First-principles data

Within binary-encounter-Bethe (BEB) theory on G0W0 levels//ωB97X-D3(BJ), gaseous Hhfac (name: hexafluoroacetylacetone (enol)) (remark: not checked against measurements) is found to have a kiz (Maxwellian, Te = 2 eV) of 1.1e-16 m³/s, a kiz (Maxwellian, Te = 3 eV) of 1.2e-15 m³/s, a kiz (Maxwellian, Te = 5 eV) of 1.1e-14 m³/s and a kiz (Maxwellian, Te = 10 eV) of 7.9e-14 m³/s. Within binary-encounter-Bethe (BEB) theory on G0W0 levels//ωB97X-D3(BJ), gaseous SiH3(OPh) (name: (phenoxy)silane) (remark: not checked against measurements) is found to have a kiz (Maxwellian, Te = 2 eV) of 5.8e-16 m³/s, a kiz (Maxwellian, Te = 3 eV) of 4.3e-15 m³/s, a kiz (Maxwellian, Te = 5 eV) of 2.7e-14 m³/s and a kiz (Maxwellian, Te = 10 eV) of 1.4e-13 m³/s. gaseous Ti(NEtMe)2 (name: bis(ethylmethylamido)titanium) was studied in binary-encounter-Bethe (BEB) theory on G0W0 levels//ωB97X-D3(BJ) (remark: not checked against measurements), where its kiz (Maxwellian, Te = 2 eV) equals 2.1e-15 m³/s, its kiz (Maxwellian, Te = 3 eV) equals 1e-14 m³/s, its kiz (Maxwellian, Te = 5 eV) equals 5.1e-14 m³/s and its kiz (Maxwellian, Te = 10 eV) equals 2.2e-13 m³/s. gaseous ReO2H (name: hydridodioxorhenium) was studied in binary-encounter-Bethe (BEB) theory on G0W0 levels//ωB97X-D3(BJ) (remark: not checked against measurements; a ground state's spin is unsure), where its kiz (Maxwellian, Te = 2 eV) equals 1.3e-16 m³/s, its kiz (Maxwellian, Te = 3 eV) equals 1.2e-15 m³/s, its kiz (Maxwellian, Te = 5 eV) equals 9.3e-15 m³/s and its kiz (Maxwellian, Te = 10 eV) equals 5.2e-14 m³/s. gaseous W(NH2)3 (name: triamidotungsten) was studied in binary-encounter-Bethe (BEB) theory on G0W0 levels//ωB97X-D3(BJ) (remark: not checked against measurements), where its kiz (Maxwellian, Te = 2 eV) equals 1.3e-15 m³/s, its kiz (Maxwellian, Te = 3 eV) equals 7e-15 m³/s, its kiz (Maxwellian, Te = 5 eV) equals 3.3e-14 m³/s and its kiz (Maxwellian, Te = 10 eV) equals 1.3e-13 m³/s. Within binary-encounter-Bethe (BEB) theory on G0W0 levels//ωB97X-D3(BJ), gaseous CoFCl2 (name: dichlorofluorocobalt) (remark: not checked against measurements) is found to have a kiz (Maxwellian, Te = 2 eV) of 1.1e-16 m³/s, a kiz (Maxwellian, Te = 3 eV) of 1.3e-15 m³/s, a kiz (Maxwellian, Te = 5 eV) of 1e-14 m³/s and a kiz (Maxwellian, Te = 10 eV) of 6.1e-14 m³/s. Within binary-encounter-Bethe (BEB) theory on G0W0 levels//ωB97X-D3(BJ), gaseous GeCl3(NiPr2) (name: trichloro(diisopropylamino)germane) (remark: not checked against measurements) is found to have a kiz (Maxwellian, Te = 2 eV) of 5.9e-16 m³/s, a kiz (Maxwellian, Te = 3 eV) of 5.5e-15 m³/s, a kiz (Maxwellian, Te = 5 eV) of 4e-14 m³/s and a kiz (Maxwellian, Te = 10 eV) of 2.2e-13 m³/s. Within binary-encounter-Bethe (BEB) theory on G0W0 levels//ωB97X-D3(BJ), gaseous MnCp2 (name: bis(cyclopentadienyl)manganese) (remark: not checked against measurements; a ground state's spin is unsure) is found to have a kiz (Maxwellian, Te = 2 eV) of 1.7e-15 m³/s, a kiz (Maxwellian, Te = 3 eV) of 9.7e-15 m³/s, a kiz (Maxwellian, Te = 5 eV) of 4.9e-14 m³/s and a kiz (Maxwellian, Te = 10 eV) of 2.2e-13 m³/s. Within binary-encounter-Bethe (BEB) theory on G0W0 levels//ωB97X-D3(BJ), gaseous Ru(NH2) (name: amidoruthenium) (remark: not checked against measurements) is found to have a kiz (Maxwellian, Te = 2 eV) of 1.5e-15 m³/s, a kiz (Maxwellian, Te = 3 eV) of 7.2e-15 m³/s, a kiz (Maxwellian, Te = 5 eV) of 3e-14 m³/s and a kiz (Maxwellian, Te = 10 eV) of 1.1e-13 m³/s. Within binary-encounter-Bethe (BEB) theory on G0W0 levels//ωB97X-D3(BJ), gaseous VHEt3 (name: triethylhydridovanadium) (remark: not checked against measurements) is found to have a kiz (Maxwellian, Te = 2 eV) of 7.5e-16 m³/s, a kiz (Maxwellian, Te = 3 eV) of 5.6e-15 m³/s, a kiz (Maxwellian, Te = 5 eV) of 3.4e-14 m³/s and a kiz (Maxwellian, Te = 10 eV) of 1.7e-13 m³/s. gaseous GeMe3(NEt2) (name: (diethylamino)trimethylgermane) was studied in binary-encounter-Bethe (BEB) theory on G0W0 levels//ωB97X-D3(BJ) (remark: not checked against measurements), where its kiz (Maxwellian, Te = 2 eV) equals 8e-16 m³/s, its kiz (Maxwellian, Te = 3 eV) equals 6e-15 m³/s, its kiz (Maxwellian, Te = 5 eV) equals 3.8e-14 m³/s and its kiz (Maxwellian, Te = 10 eV) equals 2e-13 m³/s. Within binary-encounter-Bethe (BEB) theory on G0W0 levels//ωB97X-D3(BJ), gaseous benzotriazole (remark: not checked against measurements) is found to have a kiz (Maxwellian, Te = 2 eV) of 5.5e-16 m³/s, a kiz (Maxwellian, Te = 3 eV) of 4.1e-15 m³/s, a kiz (Maxwellian, Te = 5 eV) of 2.5e-14 m³/s and a kiz (Maxwellian, Te = 10 eV) of 1.3e-13 m³/s. Within binary-encounter-Bethe (BEB) theory on Hartree-Fock orbitals with an ωB97M-V threshold, gaseous BCl2(hmds) (name: (bis(trimethylsilyl)amino)dichloroborane) (remark: not checked against measurements) is found to have a kiz (Maxwellian, Te = 2 eV) of 4.7e-16 m³/s, a kiz (Maxwellian, Te = 3 eV) of 4.7e-15 m³/s, a kiz (Maxwellian, Te = 5 eV) of 3.6e-14 m³/s and a kiz (Maxwellian, Te = 10 eV) of 2.1e-13 m³/s. gaseous GaMe(iBu) (name: isobutyl(methyl)gallium) was studied in binary-encounter-Bethe (BEB) theory on G0W0 levels//ωB97X-D3(BJ) (remark: not checked against measurements), where its kiz (Maxwellian, Te = 2 eV) equals 8.9e-16 m³/s, its kiz (Maxwellian, Te = 3 eV) equals 5.3e-15 m³/s, its kiz (Maxwellian, Te = 5 eV) equals 2.9e-14 m³/s and its kiz (Maxwellian, Te = 10 eV) equals 1.4e-13 m³/s. gaseous HfF2(OH)2 (name: difluorodihydroxohafnium) was studied in binary-encounter-Bethe (BEB) theory on G0W0 levels//ωB97X-D3(BJ) (remark: not checked against measurements), where its kiz (Maxwellian, Te = 2 eV) equals 7.6e-17 m³/s, its kiz (Maxwellian, Te = 3 eV) equals 9.4e-16 m³/s, its kiz (Maxwellian, Te = 5 eV) equals 8.3e-15 m³/s and its kiz (Maxwellian, Te = 10 eV) equals 5.3e-14 m³/s. gaseous Au(CO) (name: carbonylgold) was studied in binary-encounter-Bethe (BEB) theory on G0W0 levels//ωB97X-D3(BJ) (remark: not checked against measurements), where its kiz (Maxwellian, Te = 2 eV) equals 4.8e-16 m³/s, its kiz (Maxwellian, Te = 3 eV) equals 3e-15 m³/s, its kiz (Maxwellian, Te = 5 eV) equals 1.6e-14 m³/s and its kiz (Maxwellian, Te = 10 eV) equals 7.3e-14 m³/s. gaseous MoCp(CO)2 (name: dicarbonyl(cyclopentadienyl)molybdenum) was studied in binary-encounter-Bethe (BEB) theory on G0W0 levels//ωB97X-D3(BJ) (remark: not checked against measurements), where its kiz (Maxwellian, Te = 2 eV) equals 1.7e-15 m³/s, its kiz (Maxwellian, Te = 3 eV) equals 9.1e-15 m³/s, its kiz (Maxwellian, Te = 5 eV) equals 4.4e-14 m³/s and its kiz (Maxwellian, Te = 10 eV) equals 1.9e-13 m³/s. Within binary-encounter-Bethe (BEB) theory on G0W0 levels//ωB97X-D3(BJ), gaseous NbBr5 (name: niobium pentabromide) (remark: not checked against measurements) is found to have a kiz (Maxwellian, Te = 2 eV) of 8.9e-16 m³/s, a kiz (Maxwellian, Te = 3 eV) of 7.4e-15 m³/s, a kiz (Maxwellian, Te = 5 eV) of 4.6e-14 m³/s and a kiz (Maxwellian, Te = 10 eV) of 2.2e-13 m³/s. Within binary-encounter-Bethe (BEB) theory on G0W0 levels//ωB97X-D3(BJ), gaseous HiPr-amd (name: N,N'-diisopropylacetamidine) (remark: not checked against measurements) is found to have a kiz (Maxwellian, Te = 2 eV) of 7.5e-16 m³/s, a kiz (Maxwellian, Te = 3 eV) of 5.6e-15 m³/s, a kiz (Maxwellian, Te = 5 eV) of 3.6e-14 m³/s and a kiz (Maxwellian, Te = 10 eV) of 1.9e-13 m³/s. gaseous RuO3F2 (name: difluorotrioxoruthenium) was studied in binary-encounter-Bethe (BEB) theory on Hartree-Fock orbitals with an ωB97M-V threshold (remark: not checked against measurements; its ionization threshold is unsure; spin-contaminated), where its kiz (Maxwellian, Te = 2 eV) equals 1.8e-17 m³/s. Within binary-encounter-Bethe (BEB) theory on G0W0 levels//ωB97X-D3(BJ), gaseous WOBr2 (name: dibromooxotungsten) (remark: not checked against measurements; a ground state's spin is unsure) is found to have a kiz (Maxwellian, Te = 2 eV) of 4.5e-16 m³/s, a kiz (Maxwellian, Te = 3 eV) of 3.7e-15 m³/s, a kiz (Maxwellian, Te = 5 eV) of 2.3e-14 m³/s and a kiz (Maxwellian, Te = 10 eV) of 1.1e-13 m³/s. gaseous Co(CO)(NO)(CNMe) (name: carbonyl(methyl isocyanide)(nitrosyl)cobalt) was studied in binary-encounter-Bethe (BEB) theory on G0W0 levels//ωB97X-D3(BJ) (remark: not checked against measurements; spin-contaminated), where its kiz (Maxwellian, Te = 2 eV) equals 8.4e-16 m³/s, its kiz (Maxwellian, Te = 3 eV) equals 4.7e-15 m³/s, its kiz (Maxwellian, Te = 5 eV) equals 2.4e-14 m³/s and its kiz (Maxwellian, Te = 10 eV) equals 1.1e-13 m³/s. Within binary-encounter-Bethe (BEB) theory on G0W0 levels//ωB97X-D3(BJ), gaseous HCNH (name: iminomethyl radical) (remark: not checked against measurements) is found to have a kiz (Maxwellian, Te = 2 eV) of 1.3e-16 m³/s, a kiz (Maxwellian, Te = 3 eV) of 9.3e-16 m³/s, a kiz (Maxwellian, Te = 5 eV) of 5.8e-15 m³/s and a kiz (Maxwellian, Te = 10 eV) of 3e-14 m³/s. Within binary-encounter-Bethe (BEB) theory on G0W0 levels//ωB97X-D3(BJ), gaseous Y(OH)3 (name: trihydroxoyttrium) (remark: not checked against measurements) is found to have a kiz (Maxwellian, Te = 2 eV) of 2.6e-16 m³/s, a kiz (Maxwellian, Te = 3 eV) of 2.3e-15 m³/s, a kiz (Maxwellian, Te = 5 eV) of 1.5e-14 m³/s and a kiz (Maxwellian, Te = 10 eV) of 7.4e-14 m³/s. Within binary-encounter-Bethe (BEB) theory on G0W0 levels//ωB97X-D3(BJ), gaseous MoI (name: molybdenum monoiodide) (remark: not checked against measurements) is found to have a kiz (Maxwellian, Te = 2 eV) of 1.4e-15 m³/s, a kiz (Maxwellian, Te = 3 eV) of 7.9e-15 m³/s, a kiz (Maxwellian, Te = 5 eV) of 3.6e-14 m³/s and a kiz (Maxwellian, Te = 10 eV) of 1.3e-13 m³/s. gaseous SnH(OH)2 (name: hydridodihydroxotin) was studied in binary-encounter-Bethe (BEB) theory on G0W0 levels//ωB97X-D3(BJ) (remark: not checked against measurements), where its kiz (Maxwellian, Te = 2 eV) equals 2.4e-16 m³/s, its kiz (Maxwellian, Te = 3 eV) equals 1.9e-15 m³/s, its kiz (Maxwellian, Te = 5 eV) equals 1.2e-14 m³/s and its kiz (Maxwellian, Te = 10 eV) equals 5.9e-14 m³/s. Within binary-encounter-Bethe (BEB) theory on G0W0 levels//ωB97X-D3(BJ), gaseous MoClBr (name: bromochloromolybdenum) (remark: not checked against measurements) is found to have a kiz (Maxwellian, Te = 2 eV) of 5.7e-16 m³/s, a kiz (Maxwellian, Te = 3 eV) of 4.3e-15 m³/s, a kiz (Maxwellian, Te = 5 eV) of 2.5e-14 m³/s and a kiz (Maxwellian, Te = 10 eV) of 1.1e-13 m³/s. Within binary-encounter-Bethe (BEB) theory on G0W0 levels//ωB97X-D3(BJ), gaseous OMCTS (name: octamethylcyclotetrasiloxane) (remark: not checked against measurements) is found to have a kiz (Maxwellian, Te = 2 eV) of 6.7e-16 m³/s, a kiz (Maxwellian, Te = 3 eV) of 6.6e-15 m³/s, a kiz (Maxwellian, Te = 5 eV) of 5e-14 m³/s and a kiz (Maxwellian, Te = 10 eV) of 2.8e-13 m³/s. gaseous SnCl3(hfac) (name: trichloro(hexafluoroacetylacetonato)tin) was studied in binary-encounter-Bethe (BEB) theory on G0W0 levels//ωB97X-D3(BJ) (remark: not checked against measurements), where its kiz (Maxwellian, Te = 2 eV) equals 3.1e-16 m³/s, its kiz (Maxwellian, Te = 3 eV) equals 3.3e-15 m³/s, its kiz (Maxwellian, Te = 5 eV) equals 2.7e-14 m³/s and its kiz (Maxwellian, Te = 10 eV) equals 1.7e-13 m³/s. gaseous SnOF2 (name: difluorooxotin) was studied in binary-encounter-Bethe (BEB) theory on G0W0 levels//ωB97X-D3(BJ) (remark: not checked against measurements), where its kiz (Maxwellian, Te = 2 eV) equals 7.8e-17 m³/s, its kiz (Maxwellian, Te = 3 eV) equals 8.2e-16 m³/s, its kiz (Maxwellian, Te = 5 eV) equals 6.6e-15 m³/s and its kiz (Maxwellian, Te = 10 eV) equals 4e-14 m³/s. gaseous FeI(CO) (name: carbonyliodoiron) was studied in binary-encounter-Bethe (BEB) theory on G0W0 levels//ωB97X-D3(BJ) (remark: not checked against measurements), where its kiz (Maxwellian, Te = 2 eV) equals 6.7e-16 m³/s, its kiz (Maxwellian, Te = 3 eV) equals 4.2e-15 m³/s, its kiz (Maxwellian, Te = 5 eV) equals 2.2e-14 m³/s and its kiz (Maxwellian, Te = 10 eV) equals 9.5e-14 m³/s. Within binary-encounter-Bethe (BEB) theory on G0W0 levels//ωB97X-D3(BJ), gaseous Zn(O2CH)2 (name: bis(formato)zinc) (remark: not checked against measurements) is found to have a kiz (Maxwellian, Te = 2 eV) of 1.2e-16 m³/s, a kiz (Maxwellian, Te = 3 eV) of 1.2e-15 m³/s, a kiz (Maxwellian, Te = 5 eV) of 1e-14 m³/s and a kiz (Maxwellian, Te = 10 eV) of 6.3e-14 m³/s.